Simulation summary

crystal, space group, system, method, remark, result
rutile SnO2, "P4_2/mnm, no. 136", "manganese incorporated on the tin sublattice, charge 0, spin 3/2, about D2h symmetry, nucleus: O with 1 Mn at 1.94 Å and 2 Sn at 2.08 to 2.09 Å, 1.94 Å from the atom with the most spin, mean of 4 alike", HSE, -, principal ¹⁷O hyperfine value (smallest in size) -0.21 MHz; principal ¹⁷O hyperfine value (middle in size) -4.66 MHz; principal ¹⁷O hyperfine value (largest in size) 8.11 MHz; core-polarization part of the isotropic ¹⁷O hyperfine coupling -1.10 MHz
reaction Al(CH3CH(CH2)CH3)2Cl* → Al(CH3CH(CH2)CH3)2* + Cl* on Al/Cu-terminated θ-CuAl2(101), -, -, rev-vdW-DF2, -, Al-Cl distance in the transition state (breaking bond) 3.17 Å; magnitude of the transition state's imaginary frequency (rigid slab) 44 cm-1; net Bader charge on the adsorbate in the transition state -0.32 e; zero-point correction to the forward barrier -0.01 eV
amorphous Ga2O3 network, -, "reaction Ga-O + HF → Ga-F + H-O of one molecule with one Ga-O bond, product state, one 1.78 Å Ga–O bond chosen for a low-energy product, attacked Ga bonded to 4 O, leaving O bonded to 2 Ga at 140° to the reacting bond", r2SCAN+rVV10, a learned potential made the glass; other bonds change too; the molecule falls apart with no barrier; the attacked bond doesn't fully break, Bader charge of the attacked Ga 2.03 e; Bader charge of the leaving O -1.32 e; Bader charge of the molecule's F -0.80 e; Bader charge of the transferred H 0.65 e
"Ga-site vacancy with H added, near the interface of SiO2 on the polar faces of GaN", -, "3.3 Å deep in GaN, interface 1, Ga-face (0001) GaN/SiO2", HSE, one site in one model; the defect moves or rebonds away from this site, "net spin moment (charge state +4) 0.00 μB; length of the H atom's shortest bond, to N (charge state +4) 1.016 Å; intrinsic atomic orbital (IAO) charge of the H atom (charge state +4) 0.28 e"
sapphire (Al2O3), -, "cobalt incorporated on the aluminum sublattice, μ_tot(q = 0) = 2 μB, μ_tot(q = -1) = 3 μB, q = 0 in a metastable atomic configuration", HSE, a lower electronic state was found; such energies were too low in their lab check, vertical emission energy if radiative (electron capture at charge 0) 4.09 eV; vertical photoionization energy (electron release from charge -1) 6.82 eV; vertical emission energy if radiative (hole capture at charge -1) 1.29 eV; vertical photoionization energy (hole release from charge 0) 4.02 eV
monoclinic HfO2, -, "zirconium incorporated on the hafnium sublattice adjacent to lanthanum incorporated on the hafnium sublattice, charge +2, spin 3/2, about C1 symmetry, nucleus: Zr with 7 O at 2.05 to 2.19 Å, part of the defect, 7.86 Å from the atom with the most spin", DD-PBE0 on HSE06 geometries, the isotropic part lacks core polarization, axial ⁹¹Zr hyperfine coupling b (A∥ = a + 2b) -0.23 MHz
Si DB backed by three Si atoms near the Si(001)/HfSiO4 interface, -, "0.6 Å into the Si from interface 1, the upper (001) face of Si against HfSiO4, total charge 0, reaction: Si-H + H′2 → Si-H′ + HH′", r2SCAN+rVV10 + transition-state theory with a kT/h prefactor, one path at one site in one model; the same calculation in HSE06 missed its lab check, log10 of the zero-point-corrected forward rate per second (at 125 °C) -7.4; log10 of the zero-point-corrected forward rate per second (at 400 °C) 1.1; log10 of the zero-point-corrected reverse rate per second (at 125 °C) -7.4; log10 of the zero-point-corrected reverse rate per second (at 400 °C) 1.2
reaction MoCp(CO)2(NO)* → MoCp(CO)(NO)* + CO* on Mo(110) precovered with 9.1 CO per nm², -, cell cross-section 1.75 nm^2, RPBE//rev-vdW-DF2, "the barrier may be too high, as the path starts above the reactants' lowest state; any barrier to entering the layer is left out", energy of the transition state relative to the gas-phase reactant 0.31 eV
uncovered (110) surface of GeO2 with the rutile structure, -, "ordered monolayer of the amine C8H19N (R-NH2 → RNH2*, R = octyl)", optB88-vdW on rev-vdW-DF2 geometries, "not checked against measurements; sensitive to the slab's thickness; a small difference, which magnifies errors; at one density or more, not every molecule is bonded to the surface", "reaction energy per added molecule (on going from 3.74 to 4.20 per nm², negative if favourable) -0.8 eV"
"H_i defect in amorphous In-Sn-Zn oxide, cation ratio In:Sn:Zn = 1:1:1", -, "realization no. 1 of the 150-atom cell, electron chemical potential at the CBM, atomic reference ½H2", r²SCAN, a learned potential made the glass; not checked against measurements, "formation energy at the most stable site (charge +1) -1.74 eV; formation energy at the most stable site (charge -1, counting only the hydride at -1) 1.21 eV"
NH2- and NH-containing a-Si3N4 in a rearranged atomic configuration, -, "one impact of a neutral 35 eV Ar atom, incident normal to the surface, aimed at a point 0.1 Å from the highest Si atom, on a line 0.60 Å from H 0.7 Å above the top and 0.66 Å from N at the top, slab at 0 K, depths below the host's highest atom, with negative values above it", r2SCAN molecular dynamics, "the total energy wasn't well conserved; one trajectory, not a mean; a learned potential made the glass", kinetic energy of the slab (at 241.1 fs) 11.54 eV; kinetic energy of the slab (at 281.2 fs) 10.63 eV
a Ga dangling bond (backed by three N) with added SH near the interface of SiO2 on the polar faces of Al0.25Ga0.75N, -, "0.6 Å into the Al0.25Ga0.75N from interface 1, the metal face, (0001), of Al0.25Ga0.75N against SiO2", HISS, "one site in one model; the site was built around H, so may be tight; a lower structure may be missing; the passivant also bonds to other atoms; a nearby site is lower; a lower state of another sort isn't counted; its depth differs with its charge; not checked against measurements", binding energy (positive if bound) relative to a free SH radical (charge 0 before and after) 2.76 eV; binding energy (positive if bound) relative to a free SH radical (Fermi level at mid-gap of Al0.25Ga0.75N) 1.48 eV; binding energy (positive if bound) relative to a free SH radical (Fermi level at the CBM of Al0.25Ga0.75N) 2.41 eV
4H-SiC, P63mc, "Sc on Si's site next to interstitial C, 4H polytype, charge -2, spin 1/2, on the quasi-cubic site of Si, about Cs symmetry, nucleus: Si with 5 C at 1.86 to 1.94 Å, 1.86 Å from the atom with the most spin", PBEsol on HSE06 geometries, the isotropic part lacks core polarization, isotropic ²⁹Si hyperfine coupling a 18.1 MHz; axial ²⁹Si hyperfine coupling b (A∥ = a + 2b) -1.11 MHz
IrAl, "Pm-3m, no. 221", "vacancy-assisted zirconium migration, substituting for Al, as a complex with a vacant Al site", r²SCAN, not checked against measurements; the ideal crystal is unstable in this method; activation energies built on it missed their lab check, migration barrier (in all three dimensions) 3.23 eV; top of the highest hop in which the guest moves (above the lowest guest-vacancy pair) 3.23 eV
(100)-oriented Si0.5Ge0.5 in the 2×1 dimer reconstruction with one chemisorbed Cl at every dimer atom, -, "surface Ge atom (bonded to 3 Ge, and to O of the adsorbate; 3.3 Å below the adsorbate-free surface's top heavy atom) beside reacted O3 (split into 2 × O (on Si) and O (on Ge and Si)), surface coverage 0.82 nm⁻²", HSE06 ΔSCF on r2SCAN+rVV10 geometries, one random arrangement of the alloy; a 3p hole stands in for the 3d one; other products may be lower, "core-level Ge 3d5/2 binding energy (from the vacuum level of the adsorbate-free surface, calibrated to one measured line) 35.63 eV; core-level Ge 3d5/2 binding-energy shift (relative to the substrate's own line) 0.52 eV"
Ir(CH2CHCH2)3 adsorbed on Ir(111) already carrying 5.6 CO adsorbates per square nanometre, -, cell cross-section 1.61 nm^2, rev-vdW-DF2, -, net Bader charge on the adsorbate 0.54 e; work function change on adsorption -1.56 eV; highest harmonic wavenumber of the adsorbate 3127 cm-1
Au_3 cluster on 1L-MoSe2, -, "lowest-lying isomer found, unreacted with the support", r2SCAN+rVV10, this method missed its lab check, binding energy per atom against isolated adatoms (positive if bound) 1.02 eV; energy to detach one atom as an isolated adatom 1.21 eV; energy per atom relative to the bulk metal 1.76 eV; binding energy per atom against free atoms (positive if bound) 2.06 eV
structurally distorted (100)-oriented cubic TaN with a bare surface, -, "B atom (bonded to 4 H and B; one of 2 alike) of intact adsorbed B2H6, surface coverage 0.65 nm⁻²", PBEsol ΔSCF on r2SCAN+rVV10 geometries, "its lab check passed, but had no case like this; the thin slab distorts; the surface is metastable, as it has a lower form; the slab is probably too thin, so it may be 0.4 eV off; at best metastable, as a reacted form is lower", "core-level B 1s binding energy (from the Fermi level, calibrated to one measured line) 189.90 eV"
aqueous-phase reaction of F⁻ with SiH(SiH3)2-SiH3 (Si cluster model) that breaks the Si-Si bond, -, "associative pathway, 4 additional explicit waters, etchant concentration 1 mol/L", ωB97M-V/C-PCM//B3LYP-D4, "this method missed its lab check; no saddle was found, so a constrained structure stands in for it", "Gibbs energy of the second transition state relative to the separated reactants (Si-Si breaks, 25 °C) 98.9 kJ/mol; Gibbs energy of the third transition state relative to the separated reactants (Si-O forms, 25 °C) 103.7 kJ/mol"
Ta(110)-supported Re5 cluster, -, unreacted on the surface, GGA-PBEsol, the same calculation in r2SCAN+rVV10 missed its lab check, energy of the heaped or upright form less the flat-lying form 2.07 eV
a-InGaZnO (In:Ga:Zn = 2:3:1), -, "O atom (bonded to 2 In, 1 Ga and 1 Zn at 1.88 to 2.51 Å), quenched sample no. 4, free of defects", LAK on r2SCAN geometries, such values missed their lab check; a learned potential made the glass, quadrupole coupling C_Q of ¹⁷O -4.54 MHz
Ge–Ge oxidation in Ge(OH)F2–GeH3 (Ge cluster model) by HO2⁻(aq), -, "3 additional explicit water molecules, 1 M etchant, stepwise oxidation", ωB97M-V/SMD//B3LYP-D4, this method missed its lab check, electronic energy of the reactant complex relative to the separated reactants -66.3 kJ/mol; electronic energy of the first transition state relative to the separated reactants (Ge-O forms and Ge-Ge breaks) -23.9 kJ/mol; electronic energy of the intermediate relative to the separated reactants (with the bond broken and nothing in its place) -105.1 kJ/mol; electronic energy of the product complex relative to the separated reactants -499.9 kJ/mol
non-crystalline Ga-Zn oxide of metal composition Ga:Zn = 1:5, -, "O atom (bonded to 4 Zn at 1.94 to 2.01 Å), quenched sample no. 5, free of defects", r2SCAN with semicore states, such values missed their lab check; a learned potential made the glass, quadrupole coupling C_Q of ¹⁷O 3.28 MHz
one boron atom introduced into the amorphous Al60Ti40 structure, -, "in one cell, at the highest saddle of the easiest endless path, with nearby atoms Al 2.01, Ti 2.05, Ti 2.17, Al 2.25, Ti 2.31 Å away, without zero-point energy", PBEsol on rescaled r2SCAN geometries, not checked against measurements; a learned potential made the glass, "activation energy of permeation (per atom, from α-rhombohedral B) 1.12 eV; activation energy of diffusion 2.04 eV"
gas-phase ligand exchange Ta((CH3)3CN)(N(CH3)2)3 + BH3 → TaH((CH3)3CN)(N(CH3)2)2 + BH2N(CH3)2, -, -, ωB97X-D3(BJ), -, Ta-N distance (reacting bond in the first reactant) 2.00 Å; Ta-N Mayer bond order (reacting bond in the first reactant) 1.06; Hirshfeld charge on the Ta in the first reactant 0.67 e; B-H distance (reacting bond in the second reactant) 1.20 Å; B-H Mayer bond order (reacting bond in the second reactant) 0.98; Hirshfeld charge on the B in the second reactant 0.18 e
gas-phase dissociative electron attachment e⁻ + MoOCl(NEtMe) → MoCl(NEtMe) + O⁻, -, -, CCSD(T)//ωB97X-D3(BJ), not checked against measurements; some of this molecule's thresholds have a large triples correction; a ground state's spin is unsure, thermochemical threshold energy at 0 K 5.24 eV
Bi occupying Au lattice sites at the Σ7 (321)[-111] symmetric tilt grain boundary in fcc Au, -, "0.32 nm² of GB area per Bi atom, stretched perpendicular to the GB plane at 0 K, in-plane lattice parameters fixed, bicrystal of 44 sites, 5.1 Å minimum width, GBs 12 Å apart, strain measured from the undoped bicrystal length, tension taken as positive", RPBE, not fully relaxed, normal stress (at 12% strain) 3.3 GPa; normal stress (at 18% strain) 3.5 GPa
amorphous HfO2 film on amorphous InGaZn4O7, -, "In on Hf's site (charge +1; 0.6 Å into the amorphous HfO2 from the interface; nearest its centre are In at 0.0 Å, O at 2.0 Å and O at 2.0 Å) in a stack", PBEsol on HSE06 geometries, atoms' shifts narrowly missed their lab check; one small model of the interface; includes a wider rearrangement of the stack, "initial-state Zn 2p binding-energy shift caused by the defect (one atom 3.0 Å from the defect's centre) 0.00 eV; initial-state Zn 2p binding-energy shift caused by the defect (one atom 3.2 Å from the defect's centre) 0.24 eV; initial-state Zn 2p binding-energy shift caused by the defect (one atom 3.4 Å from the defect's centre, the lower in value of 2 sorts there) -0.14 eV; initial-state Zn 2p binding-energy shift caused by the defect (one atom 3.4 Å from the defect's centre, the higher in value of 2 sorts there) 0.12 eV; initial-state O 1s binding-energy shift caused by the defect (one atom 3.5 Å from the defect's centre) 0.00 eV; initial-state Hf 4f binding-energy shift caused by the defect (one atom 3.5 Å from the defect's centre) 0.08 eV"
"N-site-doped AlN (P63mc, [P]/([P]+[N]) = 2.78%, N_P = 1.3×10²¹ cm⁻³)", -, "periodically repeated neutral dopants, lattice constants fixed at the undoped r2SCAN values, no SOC", TASK on r2SCAN geometries, not checked against measurements, "dopant scattering potential for electrons (rms matrix element times cell volume, between states 0.63 Å⁻¹ apart and 0.80 eV from the band edge) 78 eV Å³"
wurtzite AlN, "P6_3mc, no. 186", "nitrogen monovacancy adjacent to boron incorporated on the aluminum sublattice, charge +2, spin 1/2, about Cs symmetry, nucleus: Al with 4 N at 1.88 to 1.98 Å, 3.09 Å from the atom with the most spin", HSE, the isotropic part lacks core polarization, principal ²⁷Al hyperfine value (smallest in size) 6.44 MHz; principal ²⁷Al hyperfine value (middle in size) 6.45 MHz; principal ²⁷Al hyperfine value (largest in size) 7.50 MHz
"bare tetragonal W2N(001), of the β-Mo2N type", -, "recoil ejection of N from the surface, outermost surface N, 5-fold coordinated to W, kicked straight out along the normal, lateral cell area 1.46 nm², 0 K", PBEsol on r2SCAN geometries, not checked against measurements, frozen-atom removal energy (to take neutral N far away with every atom frozen) 9.08 eV
C on Ga's site with added H near the interface of Si3N4 on the polar faces of GaN, -, "0.5 Å deep in GaN, interface 1, Ga-face (0001) GaN/Si3N4", TASK, one site in one model; a metastable level in HSE06; includes a wider rearrangement of the stack; the same calculation in HSE06 missed its lab check, transition level above valence band of GaN (+2/+1) 1.70 eV; transition level above valence band of GaN (+1/0) 1.69 eV